DFT results

* elementary step CH3OH* + * → CH3O* + H* on tetragonal WSi2(112) with Si termination: rev-vdW-DF2 (remark: this method missed its lab check) E_TS − E_IS, with the adsorbed reactant as initial state 0.42 eV, transition-state energy relative to the gas-phase reactant -0.30 eV
* fragmentation of an isolated Ge(OH)3 molecule into Ge(OH)2⁻ and OH upon electron attachment: PBE0-D3(BJ)//ωB97X-D3(BJ) (remark: not checked against measurements) thermochemical threshold at 0 K 1.94 eV